Crystal; System; Theory; Remark; Result
a free-standing (001) film of 2 cation layers cut from polar orthorhombic (Pca21) HfO2; polar axis c, with 2 H2O taken up on each face per 26 Å² cell, faces named by its polarization as cut; r2SCAN on r2SCAN+rVV10 geometries; "the same calculation in r2SCAN+rVV10 missed its lab check; the film left that phase as it relaxed, and what it became depends on the search; rough, as the bare film leaves this phase"; adsorption energy per H₂O relative to the bare film (negative if favorable) -1.366 eV
t-ZrO₂ (110) slab in vacuum (P42/nmc, 4 cation layers); indexed on a 3.6 × 3.6 × 5.2 Å cell, with 2 H2O taken up on each face per 26 Å² cell; HSE06 on r2SCAN+rVV10 geometries; "the same calculation in r2SCAN+rVV10 missed its lab check; the bare film was held to its symmetry"; adsorption energy per H₂O relative to the bare film (negative if favorable) -1.753 eV
a free-standing (011) film of 8 cation layers cut from polar orthorhombic (Pca21) Hf0.5Zr0.5O2; polar axis c, Hf and Zr in alternate planes, with 4 H2O taken up on each face and 1 × (H⁺ taken off on the positive face and H⁺ added on the negative face) per 37 Å² cell; PBEsol on r2SCAN+rVV10 geometries; "not checked against measurements; rough, as the bare film leaves this phase"; energy change per cell on H₂O uptake, relative to the bare film (negative if favourable) -8.687 eV